First-principles data

formula; symmetry; system; method; total (electronic + ionic) dielectric constant
Mg2HfTiO6; R3; -; PBEsol; 21.9
CsKAg2O4; C2; -3% biaxial strain parallel to (001); PBEsol; 6.9
LaBiAl2O6; R3; +3% biaxial strain in the (0001) plane; r²SCAN; 75.3
Cs2SrCdCl6; Fm-3m; -; r²SCAN+D3(BJ); 9.9